Ta4N3 (I4/mmm), Al migration by the interstitial mechanism, an ordered alloy / optB86b-vdW on r²SCAN geometries (remark: not checked against measurements) / migration energy in the (001) plane 3.12 eV / Em (3D), upper bound 4.31 eV / solution energy at the highest saddle point, relative to bulk Al 8.71 eV
zincite (zinc monoxide), Zn-site As (As_Zn), charge +2, spin 1/2, about C3v symmetry, nucleus: Zn with 4 O at 1.96 to 1.99 Å, 5.63 Å from the atom with the most spin, mean of 3 alike / DFT-HSE06 (remark: this charge is never the stable one) / net spin within the atom's Voronoi cell 0.001 electrons
clean Co(0001) vs. amorphous SiO2 with 4.1 OH/nm², initial uptake of HfCl4 with no inhibitor, precursor at 10 Pa / transition-state theory on r²SCAN+rVV10 (no better than guessing on published processes) (remark: this method missed its lab check on sticking probabilities; first steps on ideal surfaces, not a film's selectivity; one patch of a glass that a learned potential made; the slab has a lower form; this approach missed its lab check on selectivity; uptake on Co(0001) may be too high) / log10 of the ratio of the uptake rate on Co(0001) to that on SiO2 at 150 °C 0.0 / log10 of the ratio of the uptake rate on Co(0001) to that on SiO2 at 250 °C 0.0 / log10 of the ratio of the uptake rate on Co(0001) to that on SiO2 at 350 °C 0.0
CdI2-type hafnium(IV) sulfide, Hf-site Si (Si_Hf) / r²SCAN+rVV10 / nearest-neighbor Si-S distance (charge state +2) 2.14 Å / Si dopant offset from the lattice site at q = +2 0.71 Å / nearest-neighbor Si-S distance (charge state 0) 2.35 Å / Si dopant offset from the lattice site at q = 0 0.00 Å / nearest-neighbor Si-S distance (charge state -1) 2.36 Å / Si dopant offset from the lattice site at q = -1 0.01 Å
reaction MoO2(acac)* → MoO(acac)* + O* on Mo(111), acac: acetylacetonate / r²SCAN+rVV10//rev-vdW-DF2 (remark: the same calculation in rev-vdW-DF2 missed its lab check) / activation energy from the adsorbed reactant 0.91 eV
near-interface oxygen vacancy in a-SiO2/a-InGaZnO4, structural model 2, 1.8 Å into the amorphous SiO2 from interface 1, total charge 0, reaction: Si-Si + H2 → Si-H + H-Si / HSE06 + transition-state theory with a kT/h prefactor (remark: one path at one site in one model; may include a change elsewhere in the stack; not checked against measurements) / log10(kf/s⁻¹) with zero-point energy correction at 125 °C -7.6 / log10(kf/s⁻¹) with zero-point energy correction at 400 °C 1.0 / log10 of the backward rate constant in s⁻¹, including ZPE correction, at 125 °C -28.8 / log10 of the backward rate constant in s⁻¹, including ZPE correction, at 400 °C -11.6
β-trisilicon tetranitride, Ti at an interstitial site (Ti_i), net spin 1 μB at charge -1 and 0 μB at charge -2 / HISS (remark: one charge is never the lowest (negative U); this method missed its lab check) / transition level ε(−1/−2) measured from the VBM 5.45 eV / transition level ε(−1/−2) measured down from the CBM 1.17 eV
Cp adlayer on Si-terminated TaSi2(10-12), 1.53 nm² cell / r²SCAN+rVV10//rev-vdW-DF2 (remark: not checked against measurements) / integral formation energy per adsorbate at 0.7 nm⁻², CH4(g)/H2(g) references 5.80 eV / integral formation energy per adsorbate at 1.3 nm⁻², CH4(g)/H2(g) references 5.88 eV / integral formation energy per adsorbate at 2.0 nm⁻², CH4(g)/H2(g) references 6.01 eV / integral formation energy per adsorbate at 2.6 nm⁻², CH4(g)/H2(g) references 6.09 eV / integral formation energy per adsorbate at 3.3 nm⁻², CH4(g)/H2(g) references 6.22 eV / integral formation energy per adsorbate at 3.9 nm⁻², CH4(g)/H2(g) references 6.32 eV
aqueous cleavage of the Al-O bond of [C2H8AlO8]⁺ (SMILES O=C1[O][Al+:1](<-[OH2])(<-[OH2])(<-[OH2])(<-[OH2:2])[O]C1=O, between its mapped atoms) by water, 3 further explicit waters, in pure water, water exchange / r²SCAN-D4/SMD//B3LYP-D4 (remark: this method missed its lab check; the change with temperature is unreliable; ωB97M-V's barriers on metals are below measured ones) / log10 of the reaction rate per bond in 1/s from the Eyring equation for pure water at 80 °C 7.6 / log10 of the reaction rate per bond in 1/s from the Eyring equation for pure water at 160 °C 8.7
rutile (100) TiO2/SiO2 SL, 3 and 3 cation planes in turn, stress-free, space group P2/m, the ideal rutile cell's axes / PBEsol on r²SCAN+rVV10 geometries (remark: not checked against measurements) / site-averaged aa component of the Ti Born effective charge tensor 4.33 e / average Ti Born charge Z* parallel to b 5.12 e / average c-axis Born charge of titanium 7.61 e / site-averaged aa component of the Si Born effective charge tensor 5.19 e / average Si Born charge Z* parallel to b 4.25 e / average c-axis Born charge of silicon 4.18 e
pristine Rh(111), O atom (in C6H5CoO; bonded to C, and to Rh of the surface) of the adsorbed product of the step CoCp(CO)2 → Co(C5H5)(CO)* + CO*, coverage 1.01 per nm² / r²SCAN ΔSCF on r²SCAN+rVV10 geometries (remark: not checked against measurements; the product may have lower forms) / core-level O 1s binding-energy shift (relative to O bonded to C in gaseous CoCp(CO)2, after adding the adsorbate-free surface's work function) -3.17 eV / initial-state part of the O 1s shift (relative to O bonded to C in gaseous CoCp(CO)2, after adding the adsorbate-free surface's work function) 0.07 eV / final-state (screening) part of the O 1s shift (relative to O bonded to C in gaseous CoCp(CO)2, after adding the adsorbate-free surface's work function) -3.24 eV
amorphous InGaZnO4, O atom (bonded to 2 In, 1 Ga and 1 Zn; 3.26 Å from the defect) at interstitial H (charge +1; as a hydroxyl; nearest metals Zn at 2.5 Å, Ga at 2.5 Å, In at 2.6 Å, In at 3.4 Å and In at 3.4 Å) / LAK on r²SCAN geometries (remark: such values missed their lab check; a learned potential made the glass) / C_Q(¹⁷O) -3.40 MHz
EtSH adsorbed on diamond(100)-(2×1), with one H on each dimer atom, coverage 0.99 per nm², intact / r²SCAN+rVV10 / minimum nonbonded S(ads)···H(surf) distance 2.90 Å
dissociative attachment process e + HONO → H + NO2⁻ in the gas phase, parent molecule: nitrous acid / B2GP-PLYP-D3(BJ)//ωB97X-D3(BJ) (remark: not checked against measurements) / thermochemical onset at 0 K 0.95 eV
an adatom of Sb on free-standing monolayer antimonene (buckled honeycomb) / r²SCAN+rVV10 (remark: such values missed their lab check) / transition level ε(+1/0) measured from the VBM -0.33 eV / transition level ε(+1/0) measured down from the CBM 1.83 eV / Fermi-level position of the +1/0 charge-state transition, with the vacuum level as zero -5.40 eV / transition level ε(0/−1) measured from the VBM 1.17 eV / transition level ε(0/−1) measured down from the CBM 0.33 eV / Fermi-level position of the 0/-1 charge-state transition, with the vacuum level as zero -3.90 eV
RuSi(110) (CsCl type, Ru/Si-terminated): cyclo[C(CH2CH3)(SiH2)CHCHCHCH]* → cyclo[C(CH2CH3)(SiH)CHCHCHCH]* + H* / optB88-vdW//rev-vdW-DF2 (remark: the same calculation in rev-vdW-DF2 missed its lab check) / activation energy from the adsorbed reactant 0.55 eV